[SOGGA] hexagonal ZrPdAg (P6_3/mmc), (11-20) surface plane, 9.4 Å film: workfunction = 4.07 eV
[hybrid DFT (HSE06)] NiSn, film, in (11-20) orientation,, about 14 Å thick, with Sb for the outermost Sn: workfunction = 4.78 eV